- Y3Ir (1 0 0) surface (Pnma, No. 62), 7.2 Å slab: HSE06 work function 2.92 eV